DFT results

We ran DFT-PBEsol on NiAs-type niobium monosulfide (P6_3/mmc, hexagonal) (-3% biaxial strain parallel to (10-10)) (remark: without LO-TO splitting) and found that its highest zone-center phonon frequency is 420 cm⁻¹.

When TaWMo4 (P-3m1) is calculated with hybrid DFT (HSE06), the density of states within about 0.2 eV of the Fermi level is 0.379 states/eV per atom.